Calculated properties

crystal; symmetry; case; functional; result
monoclinic ordered WSe1.25S0.75; Cm, No. 8; -1.5% uniaxial deformation along [010]; rev-vdW-DF2; mean atomic volume 19.5 Å^3/atom
hexagonal intermetallic Co12Cu3Pd; P-6m2, No. 187; -; GGA-PBEsol; enthalpy of formation 0.06 eV per atom
RbLi2YCl6; R-3; -; GGA-PBEsol; mean atomic volume 28.3 Å^3/atom
hexagonal AsBi2Cu4PSr4; P-6m2, No. 187; -; PET-MAD-S 1.6 (machine-learned potential); bulk modulus K 54 GPa